We ran r2SCAN with HSE06's shift on amorphous Si37Te39Se24 (remark: a learned potential made the glass; this method failed a lab check: Tauc gap, between like materials) and found that its computed Tauc optical gap is 1.400 eV.
We ran r2SCAN with HSE06's shift on amorphous HfAlSiOxNy (Hf:Al:Si = 81:12:7, O:N = 91:9) (remark: a learned potential made the glass) and found that its computed Tauc optical gap is 4.562 eV and its n (λ = 633 nm) is 2.070.